First-principles data

| crystal | space group | system | functional | remark | principal ²⁵Mg hyperfine value (smallest in size) [MHz] | principal ²⁵Mg hyperfine value (middle in size) [MHz] | principal ²⁵Mg hyperfine value (largest in size) [MHz] |
|---|---|---|---|---|---|---|---|
| β-Si3N4 | P63/m | C on Si's site next to Mg on Si's site, charge -1, spin 1/2, about C1 symmetry, nucleus: Mg with 4 N at 1.94 to 2.02 Å, part of the defect, 3.24 Å from the atom with the most spin | DFT-HSE06 | the isotropic part lacks core polarization | 0.99 | 1.26 | 1.39 |
| polar orthorhombic HfO2 | No. 29 | Ti_Hf–Mg_Hf complex, charge -1, spin 1/2, about C1 symmetry, nucleus: Mg with 7 O at 2.08 to 2.46 Å, part of the defect, 2.08 Å from the atom with the most spin | DFT-HSE06 | this charge is never the stable one; the electron may be partly the host's own; the isotropic part lacks core polarization | 2.43 | 3.17 | 3.19 |
| rutile TiO2 | No. 136 | H_i–Mg_Ti complex, charge 0, spin 1/2, about C1 symmetry, nucleus: Mg with 6 O at 2.02 to 2.09 Å, part of the defect, 2.09 Å from the atom with the most spin | DFT-HSE06 | this charge is never the stable one; the isotropic part lacks core polarization | 1.54 | 2.33 | 2.39 |
| 4H-SiC | - | Mg_Si–Mg_Si complex, 4H polytype, charge -1, spin 3/2, on the hexagonal site of Si and the quasi-cubic site of Si, about C1 symmetry, nucleus: Mg with 4 C at 2.05 to 2.17 Å, part of the defect, 2.07 Å from the atom with the most spin | DFT-HSE06 | the isotropic part lacks core polarization | 0.36 | 2.13 | 4.33 |
| h-BN | - | Mg_B–C_N complex, at the measured lattice, charge +1, spin 1/2, about Cs symmetry, nucleus: Mg with 3 N at 2.01 to 2.10 Å and 1 C at 2.10 Å, part of the defect, 2.01 Å from the atom with the most spin | DFT-HSE06 | the isotropic part lacks core polarization | 5.45 | 6.76 | 7.59 |
| AlN | - | Ti_Al–Mg_Al complex, charge -1, spin 1/2, about Cs symmetry, nucleus: Mg with 4 N at 2.01 to 2.07 Å, part of the defect, 3.0 Å from the atom with the most spin | DFT-HSE06 | the isotropic part lacks core polarization | -0.12 | 0.35 | 0.45 |